Li2HfI6 (R-3)
functional: rVV10
harmonic mean of the directional hole effective masses: 0.542 m₀
Voigt–Reuss–Hill shear modulus: 9.81 GPa
E_Hill: 24.75 GPa
stiffness matrix element C11: 36.95 GPa
stiffness matrix element C12: 11.95 GPa

Rb2SCl4IBr (I4mm)
functional: r2SCAN
remark: doubtful
harmonic mean of the directional hole effective masses: 1.515 m₀

BaSnBiTaO6 (Cm)
functional: r2SCAN+rVV10
harmonic mean of the directional hole effective masses: 1.461 m₀

Ba2Sr2AsSbI2 (P2/m)
functional: TASK
remark: doubtful
harmonic mean of the directional hole effective masses: 0.959 m₀

K3AuO2 (Ibam)
functional: optB88-vdW
remark: doubtful
harmonic mean of the directional hole effective masses: 6.996 m₀

SrSnF6 (R-3)
functional: HSE06
remark: doubtful
harmonic mean of the directional hole effective masses: 6.029 m₀

CsLiZnTe2 (I-4m2)
functional: WC
harmonic mean of the directional hole effective masses: 0.415 m₀

CdAg2ZrS4 (I-4)
functional: r2SCAN
harmonic mean of the directional hole effective masses: 1.105 m₀

Zn2HfO4 (Cmmm)
functional: PBEsol
remark: doubtful
harmonic mean of the directional hole effective masses: 1.667 m₀

Al2TeSeAt2 (P-1)
functional: LDA
remark: doubtful
harmonic mean of the directional hole effective masses: 0.463 m₀

MgCd7SSe7 (P3m1)
functional: PBEsol+U
harmonic mean of the directional hole effective masses: 0.243 m₀

AgZnAlTe3 (Cm)
functional: PBEsol+SOC
harmonic mean of the directional hole effective masses: 0.156 m₀